## ZnCu<sub>2</sub>Sr<sub>2</sub> in Immm, #71, (100) surface, thickness t = 6.3 Å
LDA results
remark: doubtful: it includes the strain energy of another functional's geometry
E<sub>surf</sub>: 0.8 J m⁻²